Simulation summary

Task: estimate the PBE result for CaCu2O2 [I41/amd] (+1.6% uniaxial strain along [110]) (remark: doubtful).
Answer: uniaxial stress σ (positive in tension) 0.920 GPa

Q: What does PBEsol give for trigonal Sn2GeTe3 [P-3m1] (uniaxially strained by +2% along [0001], zero transverse strain)?
A: The uniaxial stress σ (positive in tension) is 1.597 GPa.

Task: estimate the PBEsol result for cubic Ni3CdO4 [Pm-3m] (-0.5% uniaxial strain parallel to [111]).
Answer: uniaxial stress σ (positive in tension) -0.471 GPa

Task: estimate the PBE result for Cd3HgTe4 [Pm] (+3% uniaxial strain along [010], other dimensions held).
Answer: uniaxial stress σ (positive in tension) 1.523 GPa

Q: What does r2SCAN give for orthorhombic Ir2Sr3O7 [Ccce] (uniaxially strained by +2% along [100], zero transverse strain)?
A: The uniaxial stress σ (positive in tension) is 3.916 GPa.

Task: estimate the PBEsol result for Fe2Pt3Ni3 [P4mm] (+2% uniaxial strain along [001], other dimensions held) (remark: doubtful).
Answer: uniaxial stress σ (positive in tension) 5.705 GPa

Q: What does PBE give for orthorhombic Ti3SrBa2O9 [Cmmm] (-3.6% uniaxial strain parallel to [010])?
A: The uniaxial stress σ (positive in tension) is -10.48 GPa.

Q: What does LDA give for rhombohedral Pt3PbCaO8 [R3m] (uniaxially strained by +3% along [11-20], zero transverse strain)?
A: The uniaxial stress σ (positive in tension) is 7.072 GPa.

Task: estimate the PBE result for orthorhombic Cu3AgO2 [Cmce] (+2% uniaxial strain parallel to [100]) (remark: doubtful).
Answer: uniaxial stress σ (positive in tension) 0.558 GPa

Q: What does PBEsol give for tetragonal CuBa2HgO4 [P4/mmm] (uniaxially strained by +1.5% along [100], zero transverse strain) (remark: doubtful)?
A: The uniaxial stress σ (positive in tension) is 1.978 GPa.

Task: estimate the PBEsol result for FeCoNi [Imm2] (+2% uniaxial strain along [100]).
Answer: uniaxial stress σ (positive in tension) 4.155 GPa

Q: What does PBE give for CuRu2P2I2 [F-43m] (+0.5% uniaxial strain along [111]) (remark: doubtful)?
A: The uniaxial stress σ (positive in tension) is 0.413 GPa.

Q: What does r2SCAN give for monoclinic Ge2BiSb3Te8 [Cm] (-1.5% uniaxial strain parallel to [010]) (remark: doubtful: the cells may differ in a second way, such as a distortion that only some of them made, so their differences needn't come from the stated change)?
A: The uniaxial stress σ (positive in tension) is -0.787 GPa.

Task: estimate the PBEsol result for B20 cobalt monosilicide (uniaxially strained by -4.5% along [110], zero transverse strain) (remark: doubtful).
Answer: uniaxial stress σ (positive in tension) -22.16 GPa

Q: What does PBEsol give for YBCO (YBa2Cu3O7) (+3% uniaxial strain along [100], other dimensions held)?
A: The uniaxial stress σ (positive in tension) is 6.099 GPa.

Q: What does PBEsol give for Nd2Li3Ag [R-3m] (+3% uniaxial strain along [0001])?
A: The uniaxial stress σ (positive in tension) is 1.290 GPa.